{"formula": "NF3 adsorbed on θ-TaN(0001), with a full layer of NH in the places of the next N", "case": "coverage 1.12 per nm², intact", "xc": "r2SCAN+rVV10", "remark": "an idealized termination; at best metastable, as a reacted form is lower in r2SCAN+rVV10", "minimum nonbonded F(ads)···H(surf) distance [Å]": 2.57, "largest-magnitude change in F-N bond length on adsorption (signed) [Å]": 0.002}